A La–Ti defect pair (La_Zr–Ti_Hf) in HfZrO4 (hafnium zirconium oxide) (Pc) (polar orthorhombic phase, Hf and Zr in alternate (001) planes, charge 0, spin 1/2, about C1 symmetry, nucleus: O with 2 Zr at 2.05 to 2.18 Å and 1 Hf at 2.11 Å, 2.62 Å from the atom with the most spin) was studied in DFT-HSE06 (remark: a lower, rearranged state exists), where its ¹⁷O isotropic hyperfine coupling constant equals -6.86 MHz, its anisotropic part b of the ¹⁷O hyperfine interaction (A∥ = a_iso + 2b) equals -7.38 MHz, its spin density integrated over the atom's Voronoi cell equals 0.042 electrons, its integrated s spin density inside the atomic PAW sphere equals 0.001 electrons and its p-orbital spin population in the atom's PAW sphere equals 0.037 electrons. Within DD-PBE0 on HSE06 geometries, Tc on Hf's site in monoclinic HfO2 (P21/c) (charge +1, spin 1, about C1 symmetry, nucleus: O with 1 Tc at 1.97 Å and 2 Hf at 2.11 to 2.15 Å, 1.97 Å from the atom with the most spin) is found to have a ¹⁷O isotropic hyperfine coupling constant of -1.99 MHz, an anisotropic part b of the ¹⁷O hyperfine interaction (A∥ = a_iso + 2b) of -6.64 MHz, a C_Q(¹⁷O) of -4.95 MHz and a spin density integrated over the atom's Voronoi cell of 0.113 electrons. Co on Zr's site in monoclinic ZrO2 (P21/c) (charge -1, spin 2, about C1 symmetry, nucleus: O with 1 Co at 2.11 Å and 3 Zr at 2.15 to 2.27 Å, 2.11 Å from the atom with the most spin) was studied in DD-PBE0 on HSE06 geometries, where its ¹⁷O isotropic hyperfine coupling constant equals -10.8 MHz, its anisotropic part b of the ¹⁷O hyperfine interaction (A∥ = a_iso + 2b) equals -3.89 MHz, its C_Q(¹⁷O) equals -1.59 MHz and its spin density integrated over the atom's Voronoi cell equals 0.104 electrons. A N–N defect pair (N_O–N_O) in rutile SnO2 (P4_2/mnm) (charge +2, spin 1, about C1 symmetry, nucleus: O with 3 Sn at 2.06 Å, 3.61 Å from the atom with the most spin) was studied in PBEsol on HSE06 geometries, where its ¹⁷O isotropic hyperfine coupling constant equals -6.47 MHz, its anisotropic part b of the ¹⁷O hyperfine interaction (A∥ = a_iso + 2b) equals -3.06 MHz, its C_Q(¹⁷O) equals 6.39 MHz and its spin density integrated over the atom's Voronoi cell equals 0.042 electrons. Within DD-PBE0 on HSE06 geometries, a F–F defect pair (F_O–F_O) in corundum (Al2O3) (charge -1, spin 1/2, about C1 symmetry, nucleus: O with 3 Al at 1.82 to 1.89 Å, 2.45 Å from the atom with the most spin) (remark: this charge is never the stable one) is found to have a ¹⁷O isotropic hyperfine coupling constant of -78.0 MHz, an anisotropic part b of the ¹⁷O hyperfine interaction (A∥ = a_iso + 2b) of -6.25 MHz, a C_Q(¹⁷O) of 3.12 MHz and a spin density integrated over the atom's Voronoi cell of 0.049 electrons. A Li–vacancy defect pair (Li_Mg–V_Mg) in MgO (magnesium oxide) (charge 0, spin 1/2, about C2v symmetry, nucleus: O with 1 O at 1.33 Å, 1 Li at 2.07 Å and 2 Mg at 2.32 Å, with the most spin, mean of 2 alike) was studied in r2SCAN on HSE06 geometries (remark: in a test radical the isotropic part was over 25% off the all-electron value), where its ¹⁷O isotropic hyperfine coupling constant equals -66.7 MHz and its anisotropic part b of the ¹⁷O hyperfine interaction (A∥ = a_iso + 2b) equals -79.3 MHz. An Al–Li defect pair (Al_Ga–Li_Ga) in β-Ga2O3 (charge +1, spin 3/2, on the Ga site with 4 O at a mean 1.84 Å and the Ga site with 6 O at a mean 2.00 Å, about C1 symmetry, nucleus: O with 2 Ga at 1.90 to 2.01 Å and 1 Li at 1.92 Å, 2.97 Å from the atom with the most spin) was studied in DD-PBE0 on HSE06 geometries (remark: the ground state is unsure), where its ¹⁷O isotropic hyperfine coupling constant equals -20.8 MHz, its anisotropic part b of the ¹⁷O hyperfine interaction (A∥ = a_iso + 2b) equals -42.2 MHz, its C_Q(¹⁷O) equals -12.5 MHz and its spin density integrated over the atom's Voronoi cell equals 0.829 electrons. Within DFT-HSE06, Ag on Zn's site next to N on O's site in wurtzite ZnO (P63mc) (charge +3, spin 1/2, about Cs symmetry, nucleus: O with 4 Zn at 1.98 to 2.01 Å, 4.82 Å from the atom with the most spin) is found to have a ¹⁷O isotropic hyperfine coupling constant of 6.71 MHz, an anisotropic part b of the ¹⁷O hyperfine interaction (A∥ = a_iso + 2b) of 2.40 MHz, a C_Q(¹⁷O) of 0.99 MHz, a η of 0.33, a spin density integrated over the atom's Voronoi cell of -0.015 electrons and an integrated s spin density inside the atomic PAW sphere of -0.001 electrons. Within PBEsol on HSE06 geometries, Mg on Si's site next to S on O's site in α-quartz SiO2 (P3221) (charge +1, spin 1/2, about C1 symmetry, nucleus: O with 1 S at 1.59 Å and 1 Si at 1.72 Å, 1.59 Å from the atom with the most spin) (remark: this charge is never the stable one) is found to have a ¹⁷O isotropic hyperfine coupling constant of -7.35 MHz, an anisotropic part b of the ¹⁷O hyperfine interaction (A∥ = a_iso + 2b) of -23.7 MHz, a C_Q(¹⁷O) of -9.67 MHz and a spin density integrated over the atom's Voronoi cell of 0.136 electrons. Within DFT-HSE06, a La–La defect pair (La_Zr–La_Zr) in ZrSiO4 (I4_1/amd) (charge +2, spin 2, about C2 symmetry, nucleus: O with 1 Si at 1.66 Å, 1 Zr at 2.15 Å and 1 La at 2.73 Å, 5.14 Å from the atom with the most spin, mean of 2 alike) (remark: the defect's images may have set the spin's place) is found to have a ¹⁷O isotropic hyperfine coupling constant of -16.0 MHz, an anisotropic part b of the ¹⁷O hyperfine interaction (A∥ = a_iso + 2b) of -20.2 MHz, a C_Q(¹⁷O) of -8.24 MHz, a η of 0.84, a spin density integrated over the atom's Voronoi cell of 0.501 electrons and an integrated s spin density inside the atomic PAW sphere of 0.011 electrons. A W-on-Ti substitution (W_Ti) in tetragonal TiSrO3 (charge +1, spin 1/2, about C1 symmetry, nucleus: O with 1 W at 1.94 Å, 1 Ti at 2.01 Å and 2 Sr at 2.72 to 2.74 Å, 1.94 Å from the atom with the most spin) was studied in DD-PBE0 on HSE06 geometries (remark: some of the distortion may be the host's own), where its ¹⁷O isotropic hyperfine coupling constant equals 2.56 MHz, its anisotropic part b of the ¹⁷O hyperfine interaction (A∥ = a_iso + 2b) equals -2.93 MHz, its C_Q(¹⁷O) equals -1.38 MHz and its spin density integrated over the atom's Voronoi cell equals 0.029 electrons.